Calculated properties

Q: What does SevenNet-l3i5 (machine-learned potential) give for CdHg₄SeS₂Te₂ (Cm, #8)?
A: The bulk modulus is 40 GPa.

Q: What does rev-vdW-DF2 give for LuIrSi3 (I4mm)?
A: The density of states within about 0.2 eV of the Fermi level is 0.263 states/eV per atom.

Task: estimate the PBEsol result for Sr₂NiAuN (P4/mmm, #123).
Answer: lowest optical phonon at the zone centre (negative if imaginary) 49.46 cm⁻¹, resistivity from phonons at 300 K (in the basal plane) 27.35 μΩ cm, resistivity from phonons at 300 K (along c) 6.918 μΩ cm, electron-phonon coupling constant λ 0.200 and electrons' mean free path at 300 K 12.49 nm

Task: estimate the r2SCAN result for GaAlP2 (P2/m) (remark: without LO-TO splitting).
Answer: top optical phonon 471 cm-1